We ran r2SCAN ΔSCF on an O atom (neighbours In at 2.09 Å (which has 5 O), In at 2.12 Å (5 O), In at 2.15 Å (4 O); 2.46 Å from the defect) at an O vacancy (charge 0; the missing O was bonded to 3 In; nearest metals In at 1.7 Å, In at 1.9 Å, In at 2.0 Å, Zn at 3.1 Å and Zn at 3.4 Å) in amorphous InGaZnO4 of low density (4.75 g/cm³) (remark: not checked against measurements; a learned potential made the glass) and found that its O 1s core-level shift (CLS) from the mean O binding energy in the pristine film is -0.78 eV.